DFT results

At the PBEsol ΔSCF on r²SCAN+rVV10 geometries level, a Hf atom (in Cl3Hf; bonded to 3 Cl, and to 2 O of the surface) of reacted HfCl4 (split into Cl3HHfO (with OH from the slab, on O) and Cl (on Ge)) on germanium (100) surface (2×1) whose dimers each carry one hydrogen atom and one OH group, with all the groups on the same side of the row (coverage 0.78 per nm²) (remark: not checked against measurements; other products may be lower; less sure, as electrons probably drifted into a level that the hole pulls down; less sure for a transition metal in a compound) shows a hafnium 4f7/2 core-electron binding energy shift (ΔCEBE) from Hf bonded to 4 Cl in gaseous HfCl4 of -2.55 eV.